Within DFT (PBE), WRe3B5 (P6_3mc) is found to have a volume of 10 Å³/atom. MgBe2H6 (F222) was studied in r2SCANh, where its volume equals 12 Å³/atom. Ag3CuF6 (I4/m) was studied in DFT (r2SCAN), where its volume equals 13 Å³/atom. Within DFT (r2SCAN), K3Hg2In3O8 (P-1) is found to have a volume of 16 Å³/atom.